Ba3ZrTi2O9 (Amm2, no. 38), uniaxial strain ∥ [100]: -3%; rigid-ion Morse (force field) (remark: doubtful); atomic volume: 13.3 Å³/atom
AuInAsCl (P3m1); PBEsol+D3; N(E) within ~0.2 eV of E_F: 0.435 states/eV per atom; avg. Fermi velocity v_F: 4.099 10⁵ m/s